| Crystal | Space group | Case | Functional | Remark | Formation energy E_f [eV] |
|---|---|---|---|---|---|
| Li2InAlSe4 | I-42m, no. 121 | neutral vacancy on the Li sublattice, 40-atom cell, chemical potentials of the pure elements | r²SCAN+rVV10 | - | 3.48 |
| Zr5AgSn3 | P63/mcm, no. 193 | neutral vacancy on the Ag sublattice, 36-atom cell, chemical potentials of the pure elements | r²SCAN+SOC | doubtful: it includes the strain energy of another functional's geometry | 0.29 |
| RhPdGa | I4mm | neutral Rh-on-Ga antisite, 27-atom cell, from the pure elements | PET-MAD-S 1.6 (machine-learned potential) | - | 2.12 |
| Sr2PdCu4Sb3 | P-4m2, no. 115 | neutral Ar interstitial, 30-atom cell, chemical potentials of the pure elements | PET-OMat-S (machine-learned potential) | - | 3.62 |
| CdHgTe2 | Pm, no. 6 | neutral vacancy on the Cd sublattice (site 1 of 3), 24-atom cell, chemical potentials of the pure elements | DFT (PBEsol) | - | 2.18 |
| Sr4RuGaO8 | Cmmm, no. 65 | neutral Sr self-interstitial, 28-atom cell, chemical potentials of the pure elements | optB86b-vdW | not the ground state; doubtful: it includes the strain energy of another functional's geometry | 1.40 |
| CoPt2Ni2 | R3m | neutral Co vacancy, 35-atom cell, from the pure elements | DFT (PBEsol) | - | 1.52 |
| La10In3Sb3 | P-62m, no. 189 | neutral vacancy on the Sb sublattice, 32-atom cell, chemical potentials of the pure elements | DFT (PBEsol) | - | 3.73 |
| FeSb4 | C2221 | neutral Fe interstitial, 30-atom cell, Fe-rich | HSE06 hybrid DFT | - | 2.94 |
| ZrMoO4 | Cmmm, no. 65 | neutral vacancy on the Zr sublattice, 24-atom cell, chemical potentials of the pure elements | DFT (PBEsol) | - | 5.91 |
| RbScTe2 | P63/mmc, no. 194 | neutral Rb self-interstitial, 32-atom cell, chemical potentials of the pure elements | DFT (PBEsol) | - | 1.33 |
| HfTiSi4 | Pmma, no. 51 | neutral H interstitial, 48-atom cell, chemical potentials of the pure elements | PET-MAD-S 1.6 (machine-learned potential) | - | 1.00 |
| molybdenum diarsenide (MoAs2) | Cmc21, no. 36 | neutral vacancy on the As sublattice (4-fold site), arsenic-rich, 36 atoms/cell | HSE06 hybrid DFT | doubtful: it includes the strain energy of another functional's geometry | 3.37 |
| Ca2Rh3CuSb4 | P-4m2, no. 115 | neutral H interstitial, 30-atom cell, chemical potentials of the pure elements | rev-vdW-DF2 | doubtful: it includes the strain energy of another functional's geometry | 0.05 |
| Na2ZnO2 | P21/c, no. 14 | neutral vacancy on the Na sublattice (site 2 of 2), 40-atom cell, chemical potentials of the pure elements | SevenNet-l3i5 (machine-learned potential) | - | 2.11 |
| MgCdZn5O7 | R3m | neutral Cd-on-Zn antisite (site 3 of 5), 42-atom cell, from the pure elements | BEEF-vdW | doubtful: it includes the strain energy of another functional's geometry | 1.41 |